| compound | symmetry | system | method | remark | result |
|---|---|---|---|---|---|
| (0 0 1) ZrHfN2 surface | I41/amd, no. 141 | film thickness 9.0 Å | DFT-PBE | - | workfunction 2.16 eV |
| AlGa3P3Sb | Pmm2, no. 25 | - | DFT (r2SCAN) | doubtful | electron effective mass m* 0.19 m₀ |
| Cd6S3SeTe2 | P3m1, no. 156 | - | B3LYP | - | calculated largest energy gap near the Fermi level 1.027 eV; calculated occupied-unoccupied gap 1.027 eV |
| Si8CGe7 | Amm2, no. 38 | - | RPBE | - | D(E) averaged from about 0.4 eV below to about 0.4 eV above EF 0.071 states/eV per atom |